Simulation summary

[PBEsol] Co₂NiSn₆ (P3̄m1): formation energy from the elements = -0.2 eV/atom
[r2SCAN+SOC] HfW2N3 (I4/mmm): formation energy from the elements = -0.5 eV/atom
[MACE-MPA-0 (machine-learned potential)] NiSi (P6₃/mmc), relaxed from the NiAs structure type: formation energy from the elements = -0.4 eV/atom [expt.: NiSi (Pnma): formation enthalpy -89.6 kJ/mol (298 K)]
[PET-OMat-S+D3(BJ) (machine-learned potential)] ordered In₀.₄Ga₀.₆As (R3m): formation energy from the elements = -0.2 eV/atom
[LDA] Al2AsSb (P3m1): formation energy from the elements = -0.3 eV/atom
[r2SCAN+rVV10] Pb2TiSnO6 (I4/m) (remark: doubtful: it includes the strain energy of another functional's geometry): formation energy from the elements = -2.2 eV/atom
[PBEsol] PbRu₂SnO₆ (P4/mmm): formation energy from the elements = -0.9 eV/atom
[r2SCAN] HgBi₃ (I4/mmm): formation energy from the elements = 0.2 eV/atom
[PBE] LuYAl₂O₆ (R32): formation energy from the elements = -3.3 eV/atom
[WC] YHg (R3̄m): formation energy from the elements = -0.4 eV/atom
[r2SCAN] BeSc₂P₂S (P6̄m2): formation energy from the elements = -1.1 eV/atom
[LDA] AlB5N6 (P-6m2) (remark: doubtful: it includes the strain energy of another functional's geometry): formation energy from the elements = -1.2 eV/atom
[rVV10] CuS (Pmmn) (remark: doubtful: it includes the strain energy of another functional's geometry): formation energy from the elements = 0.0 eV/atom [expt.: CuS (P63/mmc): formation enthalpy -53.1 kJ/mol, or -0.275 eV/atom (298 K)]
[r2SCAN] HfZrTiSe₆ (P3m1) (remark: doubtful: it includes the strain energy of another functional's geometry): formation energy from the elements = -1.1 eV/atom
[PBEsol] K₂VNbO₆ (P4/mmm): formation energy from the elements = -2.4 eV/atom
[SevenNet-l3i5+D3(BJ) (machine-learned potential)] LaScAl₂O₆ (I4̄2m): formation energy from the elements = -3.3 eV/atom